How well do first-principles methods describe zinc-blende AlAs?

Young's modulus: lab: 116 GPa | calculated: PBE+D3(BJ) 101.9 GPa; r2SCAN0 119 GPa; BLYP 101 GPa; PBE0 112 GPa; TPSS 102.8 GPa; PET-MAD-S 1.6+D3(BJ) (machine-learned potential) 100.9 GPa; optB88-vdW 103 GPa; HSE06 112 GPa; PBEsol 100.2 GPa; LDA 104.5 GPa; vdW-DF2 97 GPa; r2SCAN+D3(BJ) 114.5 GPa; r2SCAN 113 GPa; revTPSS 104 GPa